Computed values

Crystal; Case; Theory; Remark; Isotropic ¹¹⁵In hyperfine coupling a [MHz]; Axial ¹¹⁵In hyperfine coupling b (A∥ = a + 2b) [MHz]
bixbyite In2O3; technetium atom occupying an indium lattice site, charge +2, spin 1, on the In site with 6 O at a mean 2.19 Å, about C2 symmetry, nucleus: In with 6 O at 2.10 to 2.37 Å, 3.41 Å from the atom with the most spin, mean of 2 alike; HSE06; the isotropic part lacks core polarization; 40.1; 1.48